Computed values

We ran DFT-HSE06 on monoclinic Nb12WO33 and found that its magnetic moment is 0.00 μB/atom.
We ran DFT-r2SCAN on Zr3N2 (space group R-3c) and found that its K_0 is 206 GPa.
We ran DFT-HSE06 on Mg3Al2Sb4 (space group P-3m1) and found that its magnetic moment is 0.00 μB/atom.
When Ca4HfTi3Si4O20 (space group P-1) is calculated with PBE0, the average volume per atom is 11.8 Å^3/atom.
We ran DFT-HSE06 on LaSbSiO6 (space group P-6c2) and found that its calculated smallest valence-to-conduction band separation at the same k-point is 6.09 eV, its calculated fundamental gap including spin–orbit effects is 5.78 eV, its ρ_calc is 5.66 g/cc and its energy relative to competing phases is 36 meV atom⁻¹.
When a (10-11)-oriented surface of CaMg2Bi2 (space group P-3m1) is calculated with DFT-r2SCAN, the surface energy γ is 0.41 J m-2.
When the (101) surface of LaBO3 (space group Pnma) is calculated with DFT-r2SCAN, the surface energy γ is 0.82 J m-2.
When Li4PdGeTe (space group R3m) is calculated with DFT-r2SCAN, the shear modulus G is 10 GPa and the E-modulus is 27 GPa.
We ran DFT-r2SCAN on Ca4YO5 (space group I4/m) and found that its shear modulus G is 86 GPa and its E-modulus is 209 GPa.
When PbGeTe2 (space group R3m) is calculated with r²SCAN+rVV10 (remark: without LO-TO splitting), the highest Γ-point phonon frequency is 149 cm-1.
We ran DFT-PBEsol on Zr2CBr2 MXene and found that its electrical resistivity at 300 K is 47.9 μΩ-cm.
When AgSi2BP4 (space group I-42m) is calculated with DFT-r2SCAN, the shear modulus G is 70 GPa and the E-modulus is 175 GPa.
We ran Boltzmann equation in r²SCAN, with Ta's mass set to 26 on Mg2Al2Ta2O9 (space group P-3c1) (temperature: 300, mass of: Ta, mass: 26.0) and found that its wave-like tunneling fraction of the lattice thermal conductivity at 300 K from the Boltzmann transport equation in r2SCAN with the mass of one element altered is 9.57 %, its r2SCAN BTE 4ph share of heat-carrying phonon scattering at T = 300 K with mass substitution on one element is 3.7 %, its Λ_50 at 300 K (phonon BTE, r2SCAN, mass of one element changed) is 27.2 nm, its κ_L along a at 300 K (BTE, r2SCAN, one element's mass modified) is 9.71 W/m-K, its b-axis lattice thermal conductivity at 300 K (BTE, r2SCAN) with the atomic mass of one element changed is 9.71 W/m-K and its κ_L along c at 300 K (r2SCAN BTE, mass of one atomic species changed) is 12.98 W/m-K.
We ran AMSET without the carriers' screening of phonons (r²SCAN's bands fitted to HSE06's, with spin-orbit coupling) on BaCuScTe3 (space group Cmcm) (temperature: 600, bands: hse06, carriers: holes, doping: 19) and found that its hole mobility at 600 K (AMSET) is 28 cm²/(V s), its second-best-axis μ_p at 600 K computed with AMSET is 31 cm²/(V s), its relative contribution of polar optical phonons to hole scattering in the pure crystal at 600 K is 99 %, its inverse hole lifetime due to polar phonons in the impurity-free crystal at 600 K is 164.5 per ps, its hole drift mobility μ computed using AMSET at a carrier density of 10¹⁹ cm⁻³ and 600 K is 25 cm²/(V s) and its σ (p = 10¹⁹ cm⁻³, 600 K, AMSET) is 40 S/cm.
We ran r²SCAN+rVV10 on PoTe2 (space group P-3m1) and found that its formation energy is -0.02 eV per atom.
We ran r²SCAN+U on Ac2Cu2O5 (space group Pbam) and found that its shear modulus G is 61 GPa and its E-modulus is 160 GPa.
When monoclinic lanthanum tantalate is calculated with DFT-HSE06, the calculated electronic band gap is 5.06 eV.
When GaSbS4 (space group I-4) (wavelength: 355, thickness: 2000, diameter: 80, bias: 5, gap: HSE06, bands: semilocal) is calculated with AMSET (on r²SCAN's bands), the photodiode electron mobility μ_n is 16.9 cm²/(V s) and the hole mobility in the photodiode is 8.5 cm²/(V s).
When Zn4In2As3I5 (space group Pmm2) is calculated with DFT-HSE06, the calculated electronic band gap is 1.20 eV.
When RbGa5SnP6 (space group P3m1) is calculated with DFT-HSE06, the magnetic moment is 0.00 μB/atom.
We ran DFT-r2SCAN on 6R-calcium disilicide and found that its line resistivity at 8 nm linewidth and 300 K (square cross-section, r2SCAN) is 63.4 μΩ-cm.
When FeMo3S4 (space group P-1) is calculated with DFT-r2SCAN, the magnetic moment is 0.00 μB/atom.
When MgAu2O3 (space group P6322) is calculated with DFT-r2SCAN, the formation energy is -1.10 eV per atom.
When Al2WO6 (space group P4_2/mnm) is calculated with r²SCAN+U, the K_0 is 242 GPa.